orthorhombic AlAgCa2 (Cmcm), (001) face, slab: large | r²SCAN | DFT-r2SCAN adsorption energy of atomic fluorine -3.105 eV
orthorhombic MoHfGe (Pnma), (101) face, slab: large | r²SCAN | DFT-r2SCAN adsorption energy of atomic fluorine -2.429 eV